Calculated properties

We ran HSE06 on trigonal InSeCl in P3m1, no. 156 and found that its theoretical smallest direct band-gap energy E_g,dir is 2.75 eV.
In the lab, KF (Fm-3m) shows an electronic permittivity of 1.85 (square of refractive index). We ran r2SCAN on KF in Fm-3m and found that its high-frequency dielectric constant ε_∞ is 1.94, its minimum optical phonon frequency at q = 0 is 193 cm^-1 and its highest Γ-point phonon frequency including LO–TO splitting is 324 cm^-1.
We ran DD-r²SCANH with spin-orbit coupling on rhombohedral GaSr2N2I in R-3m, no. 166 and found that its E_g^dir − E_g (DD-r2SCANH) is 0.38 eV.
We ran G₀W₀@HSE06 on inverse spinel Zn2SnO4 in Imma (start: HSE06) and found that its lowest direct QP gap from one-shot GW starting from HSE06 is 3.74 eV and its minimum direct gap minus fundamental gap (G0W0 on HSE06) is 0.05 eV.
We ran r2SCAN on trigonal Pd4Ba2Sb2Te in P-3m1, no. 164 and found that its formation energy is -1.0 eV atom⁻¹.
We ran r²SCAN+rVV10 on cubic Ir2Ba in Fd-3m, no. 227 and found that its magnetization M is 0.2 μ_B/atom.
When hexagonal GeI2 in P63mc, no. 186 is calculated with r²SCAN+rVV10 (remark: without LO-TO splitting), the ω_max(Γ) is 189 cm^-1.
When LuCuTe2 in R3m is calculated with r²SCAN+rVV10, the theoretical density is 7.44 g/cm³, the energy above the lowest-energy combination of other phases is 27 meV per atom and the cohesion energy is 4.40 eV atom⁻¹.
When orthorhombic Cs3PO4 in Pnma, no. 62 (non-spin-polarized) is calculated with r2SCAN, the theoretical density is 4.63 g/cm³ and the cohesion energy is 4.45 eV atom⁻¹.
When monoclinic Zn2Cd5Tm2 in C2/m, no. 12 is calculated with PBEsol, the direction-averaged CLTE (PBEsol, full QHA, T = 300 K) is 21.9 10⁻⁶/K, the degree of compensation of positive thermal expansion by NTE modes at T = 300 K, calculated with PBEsol is 0.0 % and the mismatch of mean α_L(300 K) with 21 × 10⁻⁶ K⁻¹ (DFT-PBEsol) is 1.9 10⁻⁶/K.
When cubic ZnHgLi2 in Fm-3m, no. 225 is calculated with r²SCAN+rVV10, the theoretical density is 7.45 g/cm³, the energy above the lowest-energy combination of other phases is 52 meV per atom, the cohesion energy is 1.66 eV atom⁻¹ and the DOS at E_F is 0.28 per eV per atom.
When K3CuAu2As2 in C2/m is calculated with an optimally tuned hybrid (PBE-based, with a spin-orbit correction), the theoretical direct–fundamental bandgap difference (optimally tuned hybrid functional) is 0.00 eV.